DFT results

Crystal, System, Functional, Remark, Result
gaseous PH2(hmds), name: (bis(trimethylsilyl)amino)phosphine, r²SCAN-D4//ωB97X-D3(BJ), not checked against measurements; the ion is at best metastable, "EA (adiabatic, anion made up of loosely associated fragments) -0.14 eV; VDE (fragmented anion, loosely held together) 2.18 eV"
gaseous C(OH)2, name: dihydroxocarbon, B2GP-PLYP-D3(BJ)//ωB97X-D3(BJ), "not checked against measurements; this method's vertical and adiabatic electronic energies are in an impossible order, so at least one is poor", "EA (adiabatic, anion made up of loosely associated fragments) 1.65 eV; VDE (fragmented anion, loosely held together) 1.14 eV"
gaseous NbF4(PMe3), name: tetrafluoro(trimethylphosphine)niobium, ωB97M-V//ωB97X-D3(BJ), not checked against measurements, adiabatic electron affinity EA_ad 0.95 eV
gaseous Mg(EtCp)(NH2), name: amido(ethylcyclopentadienyl)magnesium, PBE0-D3(BJ)//ωB97X-D3(BJ), not checked against measurements; the ion is at best metastable, adiabatic electron affinity EA_ad 0.05 eV; negative-ion vertical detachment energy 0.63 eV
gaseous TaF5(NCMe), name: (acetonitrile)pentafluorotantalum, r²SCAN-D4//ωB97X-D3(BJ), not checked against measurements; the ion may have a lower form, adiabatic electron affinity EA_ad 1.32 eV
gaseous Hf(OMe)3(SMe2), name: (dimethyl sulfide)trimethoxohafnium, ωB97M-V//ωB97X-D3(BJ), not checked against measurements, "EA (adiabatic, anion made up of loosely associated fragments) 0.27 eV"
gaseous Co(MeCp)(C4H6), name: (butadiene)(methylcyclopentadienyl)cobalt, r²SCAN-D4//ωB97X-D3(BJ), not checked against measurements; the double hybrid and the other functionals disagree; a ground state's spin is unsure, adiabatic electron affinity including structural rearrangement of the anion -0.02 eV
gaseous TaO(OH), name: hydroxooxotantalum, ωB97M-V//ωB97X-D3(BJ), not checked against measurements; spin-contaminated; lacks much of the ion's spin-orbit lowering, adiabatic electron affinity EA_ad 1.20 eV
gaseous VCpF, name: (cyclopentadienyl)fluorovanadium, r²SCAN-D4//ωB97X-D3(BJ), not checked against measurements; a ground state's spin is unsure; the ion is at best metastable; a dipole-bound anion wouldn't show in this basis, adiabatic electron affinity EA_ad 0.06 eV
gaseous AlMe2(iPr-amd), "name: (N,N'-diisopropylacetamidinato)dimethylaluminium", ωB97M-V//ωB97X-D3(BJ), not checked against measurements; the ion is at best metastable; a dipole-bound anion wouldn't show in this basis, adiabatic electron affinity EA_ad -0.66 eV
gaseous FeH2, name: iron dihydride, B2GP-PLYP-D3(BJ)//ωB97X-D3(BJ), this method's mean absolute error is over its lab check's limit; spin-contaminated, adiabatic electron affinity EA_ad 0.63 eV
gaseous MoCl4(NCMe), name: (acetonitrile)tetrachloromolybdenum, B2GP-PLYP-D3(BJ)//ωB97X-D3(BJ), not checked against measurements; the ion may have a lower form, adiabatic electron affinity EA_ad 2.33 eV
gaseous AsMe(NEtMe), name: (ethylmethylamido)(methyl)arsenic, ωB97M-V//ωB97X-D3(BJ), not checked against measurements, adiabatic electron affinity EA_ad 0.70 eV
gaseous Ti(NHtBu)(OMe)2, name: (tert-butylamido)dimethoxotitanium, ωB97M-V//ωB97X-D3(BJ), not checked against measurements; a ground state's spin is unsure, adiabatic electron affinity EA_ad 0.02 eV
gaseous ZrF4(NCMe), name: (acetonitrile)tetrafluorozirconium, PBE0-D3(BJ)//ωB97X-D3(BJ), not checked against measurements; the ion may have a lower form, adiabatic electron affinity including structural rearrangement of the anion 0.78 eV
gaseous NbO2, name: niobium dioxide, ωB97M-V//ωB97X-D3(BJ), spin-contaminated, adiabatic electron affinity EA_ad 1.76 eV
gaseous S(NEtMe)2, name: bis(ethylmethylamido)sulfur, B2GP-PLYP-D3(BJ)//ωB97X-D3(BJ), not checked against measurements; the ion is at best metastable, "EA (adiabatic, anion made up of loosely associated fragments) -0.46 eV; VDE (fragmented anion, loosely held together) 1.87 eV"
gaseous Mo(NCMe), name: (acetonitrile)molybdenum, ωB97M-V//ωB97X-D3(BJ), not checked against measurements; a ground state's spin is unsure; the ion may have a lower form, adiabatic electron affinity EA_ad 0.62 eV
gaseous SiF3(hmds), name: (bis(trimethylsilyl)amino)trifluorosilane, ωB97M-V//ωB97X-D3(BJ), not checked against measurements; the ion is at best metastable; a dipole-bound anion wouldn't show in this basis, adiabatic electron affinity EA_ad -0.80 eV
gaseous ZrH3, name: zirconium trihydride, PBE0-D3(BJ)//ωB97X-D3(BJ), a ground state's spin is unsure, adiabatic electron affinity EA_ad 0.78 eV
gaseous Si(OMe)2(Me-amd), "name: (N,N'-dimethylacetamidinato)dimethoxosilicon", ωB97M-V//ωB97X-D3(BJ), not checked against measurements, adiabatic electron affinity including structural rearrangement of the anion 0.90 eV